- rhombohedral MoCa3O6(0001) slab (R3, no. 146): r2SCAN surface energy 0.95 J/m2
- monoclinic W3TaTi22Sc7N33(310) slab (Cm, no. 8): r2SCAN surface energy 2.20 J/m2
- orthorhombic Ir2Si(111) slab (Pnma, no. 62): r2SCAN surface energy 2.39 J/m2
- tetragonal MgSr2TeO6(001) slab: r2SCAN (remark: may be polar) surface energy 1.41 J/m2
- orthorhombic AlGaHf2(211) slab (Amm2, no. 38): r2SCAN surface energy 1.94 J/m2
- CsSrRu4As4 (Cmmm), (010) surface, another cut: r2SCAN surface energy 0.60 J/m2
- Ti5Fe2Ru8Sn2Si3 (C2/m), (001) surface, no spin: r2SCAN+rVV10 surface energy 2.93 J/m2
- cubic SnTiOs2(110) slab (Fm-3m, no. 225): r2SCAN+rVV10 surface energy 2.65 J/m2
- monoclinic In22MnSiAs8Se24(001) slab (Cm, no. 8): r2SCAN+rVV10 (remark: may be polar) surface energy 0.56 J/m2
- triclinic Al7GaLa7PbO24(102) slab (P1, no. 1): r2SCAN (remark: may be polar) surface energy 1.46 J/m2
- LiCu3AlSbO6 (P6322), (10-10) surface: r2SCAN surface energy 1.03 J/m2
- orthorhombic ZrGeSi(130) slab (Cmcm, no. 63): r2SCAN surface energy 1.43 J/m2
- monoclinic TaHfTh2ON5(111) slab (Pc, no. 7): r2SCAN surface energy 1.58 J/m2
- orthorhombic B5AsP4(110) slab (C222_1, no. 20): r2SCAN+rVV10 (remark: may be polar) surface energy 2.28 J/m2
- Sc3Ni7B2 (R-3m), (01-15) surface, no spin: r2SCAN surface energy 2.08 J/m2
- diopside (MgCaSi2O6), (13-1) slab: r2SCAN+rVV10 surface energy 1.40 J/m2